Computed values

Compound  Space group  System  Theory  Remark  Principal ²⁷Al hyperfine value (smallest in size) [MHz]  Principal ²⁷Al hyperfine value (middle in size) [MHz]  Principal ²⁷Al hyperfine value (largest in size) [MHz]
AlN  -  Al-site Mg (MgAl), charge 0, spin 1/2, about C3v symmetry, nucleus: Al with 4 N at 1.89 to 1.90 Å, 2.87 Å from the atom with the most spin  HSE06  rough, as it's sensitive to the k-mesh; the isotropic part lacks core polarization  7.61  7.61  8.90
α-Al2O3  R-3c  Mg on Al's site next to interstitial H, charge -1, spin 1/2, about C3 symmetry, nucleus: Al with 6 O at 1.86 to 1.98 Å, 3.66 Å from the atom with the most spin, mean of 3 alike  HSE06  this charge is never the stable one; the isotropic part lacks core polarization  4.41  4.63  6.59